DFT results

* La2AlGa in Cmcm: PET-OMAD-S (machine-learned potential) transverse elastic wave velocity in the polycrystal 2.361 km/s, Debye temperature from elastic wave velocities 268.0 K
* KCr5S8 in No. 12, neutral S vacancy (site 2 of 4), 28 atoms/cell: PBEsol+DMFT (remark: not the ground state) largest screened d-shell local moment in the paramagnetic phase 3.316 Bohr magnetons, maximum instantaneous local moment of a d shell 3.524 Bohr magnetons
* Ta2WCu in P4/mmm, (110) surface, 4.6 Å film: r2SCAN+SOC work function φ 4.58 eV
* ScInZnSe3 in No. 11: PBEsol calculated largest gap near EF 0.662 eV, calculated HOMO-LUMO gap 0.662 eV
* TaRu, slab cut parallel to the (010) plane, thickness ≈ 10 Å: HSE06 calculated bandgap energy 0.00 eV
* Sr2Ru3O8 in No. 12, neutral Sr vacancy, 26 atoms/cell: r2SCAN+rVV10 largest local spin magnetic moment μ_spin 1.454 Bohr magnetons
* Hf3TiP4 in No. 156, (11-20) slab, film thickness 7.2 Å: HSE06 (remark: doubtful: it includes the strain energy of another functional's geometry) E_surf 1.80 J m-2
* Au3Al2 in No. 62: r2SCAN unit-cell edge length a 12.04 Å, unit-cell parameter b 3.671 Å, lattice parameter c 8.002 Å
* CuO in P42/mmc, F substituting for O, 5% F: PBEsol density of states within about 0.4 eV of the Fermi energy 0.588 states/eV per atom
* MgCd3Te4 in No. 6, In dopant on a Cd site (site 3 of 3), 1-in-12 replacement: HSE12s (remark: doubtful) cell spin magnetic moment 1 Bohr magnetons
* Fe2Co3Ni4 in No. 12, (100) slab, film thickness 10.0 Å: LDA density of states within about 0.2 eV of the Fermi energy 1.255 states/eV per atom, degree of spin polarisation around EF -67.15 %, largest local spin magnetic moment μ_spin 2.593 Bohr magnetons
* Cs2SeS2 in Cmc21, neutral Cs vacancy (site 1 of 2), 40-atom cell: r2SCAN+rVV10 cell spin magnetic moment 1 Bohr magnetons, largest local spin magnetic moment μ_spin 0.101 Bohr magnetons
* Ca2Pd6Ge3 in No. 189, (10-10) slab, film thickness 18.9 Å: WC calculated bandgap energy 0.00 eV
* ZnAs2 in P43212, (001) surface, 9.7 Å film: HSE06 calculated bandgap energy 1.77 eV; vs experimental value: bulk ZnAs2 (P21/c): band gap = 0.92 eV
* AgCuF6 in No. 148, (11-20) slab, film thickness 7.9 Å: HISS calculated smallest direct gap 2.204 eV, largest local spin magnetic moment μ_spin 0.110 Bohr magnetons
* PbCdSe2 in No. 160, neutral Pb vacancy, 28-atom host supercell, chemical potentials taken from the elemental phases: HSE06 (remark: doubtful: it includes the strain energy of another functional's geometry) formation energy 3.02 eV
* Ta5Nb3N12 in Pm: PET-OMAD-S (machine-learned potential) formation energy -1.22 eV per atom
* Sr4Li3AgTe4F4 in No. 121: PBEsol formation energy -2.23 eV per atom
* Mg12CSe11 in No. 146, far configuration: PET-OMat-S (machine-learned potential) defect pairing energy (negative when pairing is favourable) 0.660 eV
* LaAg3Sb2 in No. 164, (10-10) slab, film thickness 4.0 Å: HSE06 calculated bandgap energy 0.00 eV
* SrRuGa in No. 129, (101) slab, film thickness 11.3 Å: HSEsol density of states within about 0.2 eV of the Fermi energy 0.329 states/eV per atom
* CuInS2, slab cut parallel to the (010) plane, roughly 8 angstroms thick, using the ordered phase's crystallographic axes: HSE06 calculated bandgap energy 1.84 eV
* Pd3AgZn in No. 12, (001) slab, film thickness 21.1 Å: r2SCAN average nearest-neighbor distance 2.618 Å, extent of the slab's atomic coordinates along the surface normal 20.25 Å, shortest interatomic distance 2.546 Å
* Co2GaAl, slab cut parallel to the (110) plane, thickness ≈ 8 Å: HSEsol work function φ 4.82 eV